Simulation summary

crystal & symmetry & system & functional & remark & result \\
\hline
BaMnZnSe3 & Cmcm & S substituting for Se (6-fold site), 1 in 18 & r²SCAN & not the ground state & unit-cell parameter a 4.122 Å; b-axis length 14.04 Å; cell length c 10.37 Å; average distance from the dopant site to its nearest neighbor 2.309 Å; change in cell volume per atom -0.490 % \\
Pb3Nb2O8 & R-3m & - & r²SCAN & - & harmonic mean of the directional hole effective masses 0.922 m_0 \\
hexagonal CoIr3 & P-6m2, #187 & Fe_{Ir} (next to 12 Ir), 1 of 27 replaced & PBEsol+DMFT & - & long-time d-shell moment in the paramagnet (maximum over sites) 1.606 Bohr magnetons; highest instantaneous on-site magnetic moment of the d electrons 2.349 Bohr magnetons \\
tetragonal B2VW2 & P4/mbm, #127 & H_{i}^{0}, 30-atom host supercell & HSE06 & - & D(E) averaged from about 0.4 eV below to about 0.4 eV above EF 0.327 states/eV per atom \\